{"compound": "Eu3Sn2Se2Te3", "space_group": "C2/m, no. 12", "method": "GGA-PBEsol", "average nearest-neighbor distance at the 6-coordinate Eu site [Å]": 3.108}